ordered Sn0.5Ge0.5Te2, freestanding sheet
functional: LDA
N(E) within ~0.2 eV of EF: 0.612 states/eV per atom

niobium iron nitride (NbFeN2) [P-4m2, no. 115]
functional: PET-OMat-S (machine-learned potential)
elastic stiffness constant C44: 15.82 GPa
polycrystalline Poisson's ratio ν (Hill average): 0.376
polycrystalline longitudinal sound velocity: 4.404 km/s
aggregate shear-wave velocity VS: 1.966 km/s
elastic-constant Debye temperature TD: 290.6 K

yttrium scandium indium nitride (YScInN3) [I4mm, no. 107]
functional: PET-OMAD-S (machine-learned potential)
average volume per atom: 13 Å^3/atom

ordered RbCl0.5Br0.5 [P4/mmm, no. 123], +1.5% (001) biaxial strain
functional: GGA-PBEsol
E_strain: 2.037 meV atom⁻¹
avg. in-plane stress (+ = tension): 0.687 GPa

barium platinum gold arsenide (Ba2PtAuAs2) [P-6m2, no. 187], -0.75% (11-20) biaxial strain
functional: PET-MAD-S 1.6 (machine-learned potential)
average volume per atom: 26 Å^3/atom

scandium yttrium nitride (ScYN2) [P4/mmm, no. 123], at the lattice parameters of GdYN2
functional: LDA
remark: doubtful: the gap is so narrow that the bands may be crossed or inverted
theoretical smallest valence-to-conduction band gap at the same k-point: 0.146 eV

CdI2-type vanadium ditelluride
functional: HSE06
max. atomic spin moment ms: 1.810 μB

CoNi3Ge4 [Pm], -2.4% biaxial strain in the (001) plane
functional: GGA-PBEsol
average volume per atom: 13 Å^3/atom